| crystal | system | theory | remark | isotropic component of the phosphorus-31 hyperfine tensor [MHz] | ³¹P anisotropic hyperfine coupling constant b (A∥ = a + 2b) [MHz] |
|---|---|---|---|---|---|
| GaP | platinum-on-gallium substitution (Pt<sub>Ga</sub>), charge +1, spin 1, about Cs symmetry, nucleus: P with 1 Pt at 2.32 Å and 3 Ga at 2.37 to 2.41 Å, 2.32 Å from the atom with the most spin, mean of 2 alike | r²SCAN on HSE06 geometries | the ground state is unsure; the isotropic part lacks core polarization | 71.7 | 28.5 |